Simulation summary

When Ir dissolved in cubic Al in Fm-3m, #225 is calculated with r2SCAN meta-GGA (remark: this method missed its lab check on differences between solutes), the equilibrium E_a for diffusion via vacancies, from the ground-state site is 2.45 eV.

We ran r2SCAN meta-GGA on dissolved Cd in Ag in Fm-3m (remark: this method missed its lab check on differences between solutes) and found that its equilibrium E_a for diffusion via vacancies, from the ground-state site is 1.40 eV.

We ran RPBE on r²SCAN geometries on Fe dissolved in hexagonal Hf in P63/mmc, #194 (remark: the same calculation in r2SCAN missed its lab check on differences between solutes) and found that its equilibrium E_a for diffusion via vacancies, from the ground-state site is 2.86 eV.

We ran PBEsol on r²SCAN geometries on Pt dissolved in hexagonal Os in P63/mmc, #194 (remark: the same calculation in r2SCAN missed its lab check on differences between solutes) and found that its equilibrium E_a for diffusion via vacancies, from the ground-state site is 6.36 eV.

We ran PBEsol on r²SCAN geometries on Pt dissolved in hexagonal Re in P63/mmc, #194 (remark: the same calculation in r2SCAN missed its lab check on differences between solutes) and found that its equilibrium E_a for diffusion via vacancies, from the ground-state site is 5.70 eV.

When Bi dissolved in cubic Cu in Fm-3m, #225 is calculated with PBEsol on r²SCAN geometries (remark: the same calculation in r2SCAN missed its lab check on differences between solutes), the equilibrium E_a for diffusion via vacancies, from the ground-state site is 1.53 eV.

When Re dissolved in cubic W in Pm-3n, #223 is calculated with r2SCAN meta-GGA (remark: this method missed its lab check on differences between solutes), the equilibrium E_a for diffusion via vacancies, from the ground-state site is 6.91 eV.

When Sc dissolved in cubic Rh in Fm-3m, #225 is calculated with PBEsol on r²SCAN geometries (remark: the same calculation in r2SCAN missed its lab check on differences between solutes), the equilibrium E_a for diffusion via vacancies, from the ground-state site is 3.98 eV.

When Y dissolved in cubic Ta in Im-3m, #229 is calculated with RPBE on r²SCAN geometries (remark: the same calculation in r2SCAN missed its lab check on differences between solutes; may not be converged with the cell's size; this route is in doubt), the equilibrium E_a for diffusion via vacancies, from the ground-state site is 2.86 eV.

We ran PBEsol on r²SCAN geometries on dissolved Co in Au in Fm-3m (remark: the same calculation in r2SCAN missed its lab check on differences between solutes) and found that its equilibrium E_a for diffusion via vacancies, from the ground-state site is 1.55 eV.

We ran PBEsol on r²SCAN geometries on Ca dissolved in hexagonal Ru in P63/mmc, #194 (remark: the same calculation in r2SCAN missed its lab check on differences between solutes) and found that its equilibrium E_a for diffusion via vacancies, from the ground-state site is 4.56 eV.